We ran rev-vdW-DF2//r²SCAN+rVV10 on the etch step (*Si)2(*SiF)SiF + HF(g) → (*Si)(*SiF)SiF2 + *SiH (HF breaking the Si-Si back bond) on F-terminated Si(100)-(2×1), one F per dimer atom (1.18 nm² cell) (remark: not checked against measurements) and found that its pre-reaction adsorption energy, negative for a bound state is -0.34 eV and its reaction energy ΔE_r from the isolated reactants to the product is -0.67 eV.

When the reaction N-Hf(NH2)2(NEtMe)* + NH3 → N-Hf(NH2)3* + HNEtMe (co-reactant's ligand exchange; following N-H* + Hf(NEtMe)4 → N-Hf(NEtMe)3* + HNEtMe and then N-Hf(NEtMe)3* + NH3 → N-Hf(NH2)(NEtMe)2* + HNEtMe and then N-Hf(NH2)(NEtMe)2* + NH3 → N-Hf(NH2)2(NEtMe)* + HNEtMe; the grafted Hf is bonded to one NH and one NH2 of the surface) on β-Si3N4(0001) bearing 6.0 NH2 groups and 6.0 NH groups per nm² (1.50 nm² cell) is calculated with r²SCAN+rVV10 (remark: not checked against measurements), the adsorption energy prior to reaction, negative for binding is -0.59 eV, the reaction energy from separated reactants to separated products is 0.27 eV, the ΔE_rxn from the separated reactants to the separated products, at the most favourable site found is 0.18 eV, the E(adsorbed products) − E(separated reactants), before desorption is -0.17 eV and the ΔE_des of the gaseous product is 0.44 eV.

When the etch step (*Ge)(*GeH)2GeF + HF(g) → (*Ge)(*GeH)GeF2 + *GeH2 (HF breaking the Ge-Ge chain bond) on Ge(110), with one H on each top Ge atom (1.36 nm² cell) is calculated with rev-vdW-DF2//r²SCAN+rVV10 (remark: not checked against measurements), the pre-reaction adsorption energy (negative = favorable) is -0.42 eV and the energy of the product state with respect to the non-interacting reactants is 0.47 eV.

When the etch step (*O)2SiF2 + H2(g) → (*O)SiHF2 + *OH (H2 breaking the Si-O back bond) on α-quartz SiO2(0001) with 9.7 geminal silanols per nm² (1.44 nm² cell) is calculated with RPBE//r²SCAN+rVV10 (remark: not checked against measurements), the pre-reaction adsorption energy (negative = favorable) is 0.02 eV, the energy of the product state with respect to the non-interacting reactants is 1.23 eV and the energy of reaction from isolated reactants to product at the most favorable site sampled is 1.07 eV.

When the reaction H2O(g) → OH* + H* (dissociative adsorption) at the two atoms of one dimer (bare Ge and bare Ge) on otherwise H-saturated Si(001)(2×1) (2.36 nm² cell) is calculated with rev-vdW-DF2//r²SCAN+rVV10 (remark: not checked against measurements), the adsorption energy prior to reaction, negative for binding is -0.51 eV and the overall reaction energy, from the separated reactants to the product is -1.18 eV.

We ran r²SCAN+rVV10 on the reaction GaCl3(g) + H* → GaCl2* + HCl(g) (exchange with a surface group; the molecule's Cl atom bonds to the surface group's H atom, and the rest of the molecule stays on the surface) at a surface N adatom on H-terminated GaN(0001)-(2×2) with N adatoms (1.05 nm² cell) (remark: not checked against measurements) and found that its adsorption energy prior to reaction, negative for binding is -3.34 eV, its reaction energy from separated reactants to separated products is 0.44 eV, its E(adsorbed products) − E(separated reactants), before desorption is -0.04 eV and its ΔE_des of the gaseous product is 0.48 eV.

When the reaction CH3Cl(g) → CH3* + Cl* (dissociative adsorption; CH3 goes to the Si atom and Cl to the C atom) at an atom of a step's edge and the lower terrace's nearest (bare Si and bare C) on otherwise H-covered 4H-SiC(000-1) with bilayer steps (2.62 nm² cell) is calculated with RPBE//r²SCAN+rVV10 (remark: not checked against measurements), the adsorption energy prior to reaction, negative for binding is -0.05 eV, the overall reaction energy, from the separated reactants to the product is -1.54 eV and the reaction energy for the lowest-energy site found, from separated reactants to product is -2.62 eV.

We ran ωB97M-V//r²SCAN+rVV10 on the reaction N-H* + Hf(NMe2)4 → N-Hf(NMe2)3* + HNMe2 (first ligand exchange) on aminated monoclinic HfO2(001), with 3.8 bridging NH2 and 3.8 bridging OH per nm² (1.06 nm² cell) (remark: not checked against measurements) and found that its adsorption energy prior to reaction, negative for binding is -1.86 eV, its reaction energy from separated reactants to separated products is -1.29 eV, its ΔE_rxn from the separated reactants to the separated products, at the most favourable site found is -1.56 eV, its E(adsorbed products) − E(separated reactants), before desorption is -1.90 eV and its ΔE_des of the gaseous product is 0.61 eV.

We ran ωB97M-V//r²SCAN+rVV10 on the ligand transfer F* + SiCl2(CH3)2 → Cl* + SiFCl(CH3)2, which hands Cl to a top In atom (originally bonded to 3 O and 3 F) on F-terminated bixbyite In2O3(111) (3.4 F nm⁻²) (1.78 nm² cell) (remark: not checked against measurements) and found that its pre-reaction adsorption energy, negative for a bound state is -0.50 eV, its reaction energy from the separated reactants to the separated products is -0.88 eV, its energy of the adsorbed products relative to the separated reactants, before desorption is -1.38 eV and its energy change on desorption of the gaseous product is 0.50 eV.

We ran r²SCAN+rVV10 on the etch step COF2(g) → COF (on 1 O) + F (on 1 W) (COF2 breaking its C-F bond) on clean monoclinic WO3(001) surface (1.08 nm² cell) (remark: not checked against measurements) and found that its pre-reaction adsorption energy, negative for a bound state is -0.81 eV and its reaction energy ΔE_r from the isolated reactants to the product is -0.13 eV.

We ran r²SCAN+rVV10 on the ligand transfer F* + Al(CH3)3 → CH3* + AlF(CH3)2, which hands CH3 to a top Al atom (originally bonded to 3 O and 3 F) on α-Al2O3(0001) slab with a fluorinated surface holding 15.3 F per nm² (1.37 nm² cell) (remark: not checked against measurements) and found that its pre-reaction adsorption energy, negative for a bound state is -0.40 eV and its reaction energy from the separated reactants to the separated products, in the surface's lowest form found is 0.85 eV.

We ran rev-vdW-DF2//r²SCAN+rVV10 on the etch step *TiF + HF(g) → *TiF-F + H (on 1 O) (HF splitting its H-F bond; once the site has reacted with 1 HF) on unmodified anatase TiO2(101) (1.16 nm² cell) (remark: not checked against measurements) and found that its pre-reaction adsorption energy, negative for a bound state is -0.68 eV and its reaction energy ΔE_r from the isolated reactants to the product is 0.17 eV.

When the reaction O-H* + Zr(NEtMe)4 → O-Zr(NEtMe)3* + HNEtMe (first ligand exchange) on hydroxylated monoclinic ZrO2(-111), with 4.5 bridging OH per nm² (1.33 nm² cell) is calculated with HSE06-D3(BJ)//r²SCAN+rVV10 (remark: not checked against measurements), the adsorption energy prior to reaction, negative for binding is -2.66 eV, the reaction energy from separated reactants to separated products is -2.60 eV, the ΔE_rxn from the separated reactants to the separated products, at the most favourable site found is -3.57 eV, the E(adsorbed products) − E(separated reactants), before desorption is -3.23 eV and the ΔE_des of the gaseous product is 0.62 eV.

When the reaction Mg(C5H5)2(g) → MgC5H5* + C5H5* (dissociative adsorption; MgC5H5 goes to the P atom and C5H5 to the Ga atom) at two bonded surface atoms (bare Ga and bare P) on bare GaP(110) (1.25 nm² cell) is calculated with HSE06-D3(BJ)//r²SCAN+rVV10 (remark: not checked against measurements), the adsorption energy prior to reaction, negative for binding is -1.51 eV and the overall reaction energy, from the separated reactants to the product is -1.03 eV.